| formula | space group | system | functional | electron work function [eV] |
|---|---|---|---|---|
| Ta-Al compound Ta2Al | - | (101)-cut slab, thickness: approx. 10 Å | v2-sregTM | 4.3 |
| Ba-Mg-Ag-Zn compound BaMg2Ag4Zn | R-3m | (11-20) facet, 4.6 Å thick film | GGA-PBEsol | 3.4 |
| Mn-Ag-Zn compound MnAgZn | P4/nmm | (110) facet, 7.9 Å thick film | r2SCAN+rVV10 | 4.8 |
| Co3Si (cobalt silicide) | - | (100)-cut slab, about 8 Å thick, with nickel in place of the outermost cobalt | GGA-PBEsol | 5.1 |